{"formula": "CuHfRhZn", "sg": "I-4m2, no. 119", "xc": "HSE06", "near-Fermi-level density of states (DOS, window half-width ≈ 0.2 eV) [states/eV per atom]": 0.239, "avg. Fermi velocity vF [10⁵ m/s]": 3.680, "GH [GPa]": 42.65, "Young's modulus (Voigt–Reuss–Hill average) [GPa]": 117.3, "single-crystal elastic constant C11 [GPa]": 168.9, "single-crystal elastic constant C12 [GPa]": 149.0}
{"formula": "Ag4RuTi3", "sg": "P4/mmm, no. 123", "xc": "vdW-DF-cx", "near-Fermi-level density of states (DOS, window half-width ≈ 0.2 eV) [states/eV per atom]": 0.821, "near-EF spin polarization [%]": 4.60, "largest atomic spin magnetic moment [Bohr magnetons]": 0.704}
{"formula": "FeS", "sg": "P4/nmm", "case": "+2% uniaxial strain along [100]", "xc": "rVV10", "near-Fermi-level density of states (DOS, window half-width ≈ 0.2 eV) [states/eV per atom]": 0.544, "avg. Fermi velocity vF [10⁵ m/s]": 2.981, "E(ε) − E(0) [meV per atom]": 1.799, "longitudinal stress in uniaxial tension (+) or compression (−) [GPa]": 1.873}
{"formula": "C2Ge2Si5Sn", "sg": "R3m, no. 160", "xc": "r2SCAN+SOC", "near-Fermi-level density of states (DOS, window half-width ≈ 0.2 eV) [states/eV per atom]": 0.205}
{"formula": "Cu3Al5", "sg": "Fmm2", "xc": "rVV10", "near-Fermi-level density of states (DOS, window half-width ≈ 0.2 eV) [states/eV per atom]": 0.324}
{"formula": "LaPt2Sc", "sg": "Amm2, no. 38", "case": "in the unit cell of LaYPt2", "xc": "HISS", "near-Fermi-level density of states (DOS, window half-width ≈ 0.2 eV) [states/eV per atom]": 0.544, "avg. Fermi velocity vF [10⁵ m/s]": 4.729}
{"formula": "CHfOZr", "sg": "R3m, no. 160", "xc": "r2SCAN", "near-Fermi-level density of states (DOS, window half-width ≈ 0.2 eV) [states/eV per atom]": 0.086}
{"formula": "Mg2PtSi", "sg": "P6_3/mmc, no. 194", "case": "in the unit cell of Mg2PtAl", "xc": "HSE06", "near-Fermi-level density of states (DOS, window half-width ≈ 0.2 eV) [states/eV per atom]": 0.173}